crystal, symmetry, theory, lowest optical phonon frequency at Γ (imaginary shown as negative) [1/cm]
LuSbCl6, "C2, #5", rVV10, 40.30